Compound & Case & Method & Remark & E_seg relative to a substitutional site in bulk Mo (negative if bound) [eV] \\
\hline
S solute atom in the [001]-tilt Σ5 (210) symmetric grain boundary of bcc Mo & substitutional solute on the Mo sublattice at the boundary plane, 0.89 nm²/solute & r²SCAN & this method missed its lab check & -2.68 \\